* ZrHf2Nb2N5 (space group Imm2): r2SCAN meta-GGA density of states within about 0.4 eV of the Fermi level 0.376 states/eV per atom
* SnGe2Si21 (space group Cm, no. 8): PET-OMat-S (machine-learned potential) shear modulus (Hill average) 55.36 GPa, Young's modulus (Hill average) 134.6 GPa, highest zone-centre vibration of the computed cell 487.7 cm⁻¹, energy of mixing from SnSi7 and GeSi7 in the Cm structure -1.973 meV/atom
* body-centered tetragonal ZnO, F substitutional on O, site fraction 1/16: DFT (PBEsol) lattice constant a 5.553 Å, lattice constant c 3.260 Å, mean distance from the doped site to its 4 nearest neighbours 2.177 Å, change in volume per atom 1.900 %
* HfSeS (space group Cm, no. 8), Sb substitutional on Se (site 1 of 2), dopant: Sb, 11.1%: PBE0 (remark: doubtful: differences from other cells or methods may come from unequal k-meshes, smearings or other settings) computed widest gap near the Fermi level 0.706 eV
* D022 Al3Ta: RPBE density of states within about 0.2 eV of the Fermi level 0.156 states/eV per atom, mean Fermi velocity 3.483 10⁵ m/s
* Mo6Ti (space group C2/m, no. 12): PET-OMat-S (machine-learned potential) shear modulus (Hill average) 87.73 GPa, Young's modulus (Hill average) 233.1 GPa, Poisson's ratio (Hill average) 0.329, longitudinal speed of sound in a polycrystal 6.055 km/s, transverse speed of sound in a polycrystal 3.059 km/s, elastic Debye temperature 407.1 K
* YSc2N3 (space group P-3m1), neutral Sc vacancy (site 2 of 3), 36-atom cell, from the pure elements: optB86b-vdW (remark: doubtful: it includes the strain energy of another functional's geometry) defect formation energy 9.83 eV
* ZnCdMgO3 (space group P-3m1, no. 164): DFT (PBE) shear modulus (Hill average) 58.74 GPa, Young's modulus (Hill average) 155.3 GPa, elastic constant C11 224.4 GPa, elastic constant C12 108.0 GPa
* Ti4CN3 (space group Pmmm, no. 47), neutral antisite C on the N sublattice (site 1 of 2), 32-atom supercell: DFT-LDA density of states within about 0.4 eV of the Fermi level 0.350 states/eV per atom
* smithsonite (ZnCO3) (space group R-3c): DFT (PBE) computed widest gap near the Fermi level 3.604 eV, computed gap between filled and empty levels 3.604 eV
* (11-20)-oriented In2PSb surface (space group P3m1, no. 156), 4.4 Å thin film: DFT (PBE) (remark: doubtful: it includes the strain energy of another functional's geometry) surface energy 0.27 J/m2
* Ti4Si3Ge (space group Fmmm, no. 69), Ni substitutional on Ge, site fraction 1/4: r2SCAN meta-GGA lattice constant a 7.402 Å, lattice constant b 7.667 Å, lattice constant c 8.218 Å, mean distance from the doped site to its 12 nearest neighbours 2.698 Å, change in volume per atom -1.575 %
* vacancy-ordered double perovskite PtRb2Cl6: PBEsol0 computed gap between filled and empty levels 3.976 eV
* (001)-oriented Al surface, 10.0 Å thin film: WC (remark: doubtful) density of states within about 0.2 eV of the Fermi level 0.435 states/eV per atom
* In4Se3S (space group Pm, no. 6): PBEsol+D3(BJ) mean electron mass 0.09 m_e
* GaIn2N3 (space group P3m1, no. 156), neutral interstitial In, 36-atom host supercell, chemical potentials taken from the elemental phases: DFT (PBE) defect formation energy 4.55 eV